{"compound": "Ru migration along the Σ5 (210)[001] symmetric tilt grain boundary in fcc Rh", "method": "PBEsol", "remark": "the same calculation in r2SCAN missed its lab check", "relative energy of substitutional Ru, referenced to the most stable Ru state there [eV]": 0.00, "E(Ru interstitial or interstitialcy) − E(most stable Ru state there) [eV]": 1.27}
{"compound": "Ru diffusion along the coincidence interface of Cu(111) with N-terminated WC-type TaN(0001)", "system": "matched at 4:3 surface cells, rotated by 30°, TaN strained by -0.6% and -0.6%", "method": "r2SCAN", "remark": "this method missed its lab check; an idealized interface", "relative energy of substitutional Ru, referenced to the most stable Ru state there [eV]": 0.00, "energy of the Ru–vacancy complex on Cu sites above the most stable Ru configuration there [eV]": 0.33}